crystal & space group & case & method & result \\
\hline
α-Al2O3 & R-3c & Ca on Al's site next to interstitial H, charge +2, spin 1, about C1 symmetry & DD-PBE0 on HSE06 geometries & integrated spin density summed over all Al sites -0.04 electrons; integrated spin density summed over all Ca sites 0.03 electrons; integrated spin density summed over all H sites 0.00 electrons; integrated spin density summed over all O sites 2.01 electrons \\
2H-aluminum nitride & - & complex formed by Be at the Al position and Be at the Al position, Q = -1, S = 1/2, point group ~Cs & HSE06 & integrated spin density summed over all Al sites 0.01 electrons; integrated spin density summed over all Be sites 0.01 electrons; integrated spin density summed over all N sites 0.98 electrons \\